DFT results

Q: What does r²SCAN give for Th6RuSn2 (P-62m)?
A: The density of states at the Fermi level with spin-orbit coupling is 0.84 per eV per atom.

Q: What does r²SCAN give for Y₃Mg₄Pt₄ (Immm, no. 71)?
A: The principal EFG component Vzz at the Mg site is -0.95 ×10²¹ V/m², the EFG asymmetry parameter η at the Mg site is 0.29, the magnitude of CQ(Mg) is 4.57 MHz and the highest nuclear quadrupole resonance frequency of magnesium is 1.35 MHz.

Task: estimate the r²SCAN result for Y₃RuPt₂ (P4/mmm, no. 123).
Answer: avg. Bader charge (Y) 1.67 e, avg. Bader charge (Ru) -1.63 e and avg. Bader charge (Pt) -1.68 e

Q: What does r²SCAN give for Zr₃Te (P2₁/m, no. 11)?
A: The avg. Bader charge (Zr) is 0.47 e and the avg. Bader charge (Te) is -1.40 e.

Task: estimate the r²SCAN result for LaZn₂P₂ (P-3m1, no. 164).
Answer: compression modulus 83 GPa

Q: What does r²SCAN give for Ti₄FeRu₃ (Pmmm, no. 47)?
A: The plasma frequency ωp is 4.00 eV, the Fermi-surface rms average of vF is 5.85 ×10⁵ m/s, the electrical resistivity times electron MFP is 18.4 ×10⁻¹⁶ Ω m², the smallest intraband plasma frequency is 3.06 eV, the maximum plasma frequency is 4.47 eV and the ρ × λ (best axis) is 14.5 ×10⁻¹⁶ Ω m².

Q: What does r2SCAN + spin-orbit coupling give for Cd₂(CN₂)F₂ (C2/m, no. 12)?
A: The hole-band spin splitting is 0.00 meV, the linear spin-splitting coefficient for holes is 0.00 eV Å, the spin-orbit-induced spin splitting in the conduction band is 0.00 meV and the spin-splitting coefficient α for conduction electrons is 0.00 eV Å.

Q: What does r2SCAN+rVV10 give for zero-dimensional perovskite Cs4PbBr6 (R-3c)?
A: The energy offset between the first and second valence bands is 0.00 eV.